Computed values

compound, symmetry, case, method, remark, result
Cu2Au, Cmmm, -, r2SCAN, -, calculated band gap 0.0 eV
Li2ZnGa, P-43m, -, r2SCAN, -, atomic volume 14 A^3/atom
Li2CdZnBi2, P-4m2, -, r2SCAN+rVV10, -, E_form -0.3 eV per atom
Mn4FeGe3, P-31m, (10-10) surface, r2SCAN, -, surface energy γ 1.4 J m⁻²
Pb2Se5, C2, -, r2SCAN+rVV10, -, atomic volume 29 A^3/atom
KNa3Ta4Si8O28, P1, -, r2SCAN, -, G 54 GPa; E-modulus 130 GPa
HfRe2B, Cmcm, -, r2SCAN, -, ρ 16.95 g/cc; energy above the lowest-energy combination of other phases 99 meV per atom; atomization energy per atom 7.41 eV per atom; electronic DOS g(EF) 0.62 per eV per atom
Ge4Se, Immm, -, r2SCAN, -, G 24 GPa; E-modulus 61 GPa
Lu4Sc9Si2S11, P-1, (120)-oriented surface, r2SCAN, -, surface energy γ 0.7 J m⁻²
Ta3WNi4B4, Pm, -, r2SCAN, -, atomic volume 11 A^3/atom
Tl2RuO4, Pnma, "double counting: following, bands: r2scan, kelvin: 600, wavelength: 633", "r2SCAN+DMFT at 600 K with no U on the anions, paramagnetic, from the conductivity under 0.5 eV", "as a metal, which may be false", DMFT plasma frequency from the optical conductivity below 0.5 eV 1.54 eV
Zr4TiAlSi2N, C2/m, -, r2SCAN, -, B0 150 GPa